First-principles data

With TASK, we obtain for a regular Si-Si bond with added 2 Cl near the interface of nitrided SiO2 on Si(001) (1.2 Å into the Si from interface 1) (remark: one site in one model; one charge is only metastable; the defect moves or rebonds away from this site; the same calculation in HSE06 missed its lab check) a (+1/0) charge transition level above the Si VBM of -0.71 eV and a (0/-1) charge transition level above the Si VBM of 1.05 eV.